Calculated properties

[optB88-vdW] YNbCu2Si4 in P4mm: N(E) within ~0.2 eV of EF = 0.313 states/eV per atom
[LDA] MoZrN2 in #187: N(E) within ~0.2 eV of EF = 0.559 states/eV per atom, mean Fermi velocity ⟨vF⟩ = 2.715 10⁵ m/s, Voigt–Reuss–Hill shear modulus = 139.8 GPa, E_VRH = 365.6 GPa, elastic stiffness c11 = 499.4 GPa, elastic stiffness c12 = 213.7 GPa
[PW91] hexagonal Ni3Sn (remark: doubtful): N(E) within ~0.2 eV of EF = 0.564 states/eV per atom
[PBEsol] Ga2AlP2Sb in #156, on the lattice of Ga2AlP2As: N(E) within ~0.2 eV of EF = 0.065 states/eV per atom
[PBE+D3(BJ)] VMoS2Se2 in P3m1, +0.75% biaxial strain in the (0001) plane (remark: doubtful: the average over energy may be far from the value at the Fermi level itself, and can even change the other way): N(E) within ~0.2 eV of EF = 0.289 states/eV per atom
[r²SCAN] PdGe2 in I4/mcm: N(E) within ~0.2 eV of EF = 0.379 states/eV per atom
[LDA] titanium monosilicide in #65, at 2.5 GPa: N(E) within ~0.2 eV of EF = 0.507 states/eV per atom
[PBEsol] CdSnO2 in P4/nmm: N(E) within ~0.2 eV of EF = 0.192 states/eV per atom
[PBEsol] Mg4CuO5 in #139, +2% biaxial strain in the (001) plane: N(E) within ~0.2 eV of EF = 0.319 states/eV per atom, E_strain = 6.263 meV per atom, mean biaxial stress (tension positive) = 5.431 GPa
[rev-vdW-DF2] Ga3NSb2 in #71: N(E) within ~0.2 eV of EF = 0.291 states/eV per atom
[PBE] ZrTi2PdSi4 in #47: N(E) within ~0.2 eV of EF = 0.632 states/eV per atom
[PBEsol] Ru5Cu3 in #229, at 8 GPa: N(E) within ~0.2 eV of EF = 1.472 states/eV per atom, spin polarisation in the vicinity of the Fermi level = 47.98 %, largest on-site spin moment = 1.127 μ_B
[PW91] La2NiSiS6 in #123: N(E) within ~0.2 eV of EF = 0.300 states/eV per atom
[PBE] GaB3As2Sb2 in #156, +1.6% uniaxial strain along [0001], other dimensions held: N(E) within ~0.2 eV of EF = 0.046 states/eV per atom
[r²SCAN] CoNiAs2 in #164, -2.4% uniaxial strain along [11-20]: N(E) within ~0.2 eV of EF = 0.637 states/eV per atom, mean Fermi velocity ⟨vF⟩ = 4.466 10⁵ m/s
[PBEsol] WNBr, isolated sheet: N(E) within ~0.2 eV of EF = 0.492 states/eV per atom
[r²SCAN] V2NbN3 in #164, on the lattice of Ti2NbN3: N(E) within ~0.2 eV of EF = 0.773 states/eV per atom
[AM05] Pd5InAs in P4/mmm, +2% biaxial strain in the (001) plane, other dimensions held: N(E) within ~0.2 eV of EF = 0.208 states/eV per atom
[PBE] CoNiAl in #107: N(E) within ~0.2 eV of EF = 1.377 states/eV per atom, mean Fermi velocity ⟨vF⟩ = 1.827 10⁵ m/s, spin polarisation in the vicinity of the Fermi level = -58.56 %, largest on-site spin moment = 0.706 μ_B
[PBEsol] CuZr in Pm-3m, +1% biaxial strain in the (111) plane: N(E) within ~0.2 eV of EF = 1.360 states/eV per atom, mean Fermi velocity ⟨vF⟩ = 3.018 10⁵ m/s, E_strain = 1.831 meV per atom, mean biaxial stress (tension positive) = 1.865 GPa
[PBE] NiPdGe2 in #11: N(E) within ~0.2 eV of EF = 0.337 states/eV per atom
[AM05] PtPd2NiGe4 in Pm, -3% biaxial strain in the (001) plane: N(E) within ~0.2 eV of EF = 0.338 states/eV per atom, E_strain = 18.20 meV per atom, mean biaxial stress (tension positive) = -6.352 GPa
[PBEsol] TiNbN2 in P4/mmm, +2.4% biaxial strain in the (110) plane: N(E) within ~0.2 eV of EF = 0.494 states/eV per atom, mean Fermi velocity ⟨vF⟩ = 7.213 10⁵ m/s, E_strain = 25.31 meV per atom, mean biaxial stress (tension positive) = 16.49 GPa
[r²SCAN] ordered Sn0.5Ge0.5 in #51 (remark: doubtful): N(E) within ~0.2 eV of EF = 0.060 states/eV per atom
[PBEsol] Ru5Pt3 in #187, -2% biaxial strain in the (0001) plane: N(E) within ~0.2 eV of EF = 1.026 states/eV per atom, E_strain = 22.97 meV per atom, mean biaxial stress (tension positive) = -14.07 GPa
[PBEsol] NbCd in #51, +1% biaxial strain in the (001) plane: N(E) within ~0.2 eV of EF = 0.803 states/eV per atom, mean Fermi velocity ⟨vF⟩ = 3.706 10⁵ m/s, E_strain = 2.525 meV per atom, mean biaxial stress (tension positive) = 2.487 GPa
[SCAN] HfTaMoSi6 in #3: N(E) within ~0.2 eV of EF = 0.272 states/eV per atom
[PW91] TiNbCSi in R3m, at 6 GPa: N(E) within ~0.2 eV of EF = 0.593 states/eV per atom, mean Fermi velocity ⟨vF⟩ = 4.193 10⁵ m/s
[PBE] ordered Zr0.5Ti0.5 in #221, at 5 GPa: N(E) within ~0.2 eV of EF = 2.003 states/eV per atom, mean Fermi velocity ⟨vF⟩ = 3.245 10⁵ m/s
[PBEsol] TiCu in #187: N(E) within ~0.2 eV of EF = 1.091 states/eV per atom, mean Fermi velocity ⟨vF⟩ = 2.906 10⁵ m/s
[LDA] Pd3Bi2AlI2 in I-4m2: N(E) within ~0.2 eV of EF = 0.397 states/eV per atom
[PBE] scandium monogermanide in #63, -0.5% biaxial strain in the (100) plane: N(E) within ~0.2 eV of EF = 0.498 states/eV per atom, mean Fermi velocity ⟨vF⟩ = 4.436 10⁵ m/s